Simulation summary

Q: What does HSE06 give for Rh2RuTa (P4/mmm, tetragonal)?
A: The theoretical band gap is 0.0 eV.

Q: What does HSE06 give for Cd3GaIn2P3Se3 (Cm, monoclinic) (under biaxial strain of +1.6% in the (010) plane)?
A: The theoretical smallest direct gap is 1.215 eV, the energy relative to the unstrained cell is 4.842 meV/atom and the mean in-plane stress, positive in tension is 1.836 GPa.

Q: What does HSE06 give for CsHgKO2 (I4mm, tetragonal)?
A: The theoretical band gap is 3.5 eV.

Q: What does MACE-MPA-0 (machine-learned potential) give for CdIn2La3Mg3Sc3 (Imm2, orthorhombic)?
A: The shear modulus (Hill average) is 22.61 GPa, the Young's modulus (Hill average) is 58.92 GPa, the highest zone-centre vibration of the computed cell is 207.3 cm⁻¹, the energy of mixing from MgLaScIn and MgLaScCd in the F-43m structure is 0.722 meV/atom, the Poisson's ratio (Hill average) is 0.303 and the longitudinal speed of sound in a polycrystal is 3.994 km/s.